Computed values

Task: estimate the r2SCAN result for Ti3RuPd4 (P4/mmm, #123).
Answer: K0 190 GPa

Q: What does r2SCAN give for Ta5In (Cmmm, #65)?
A: The K0 is 181 GPa.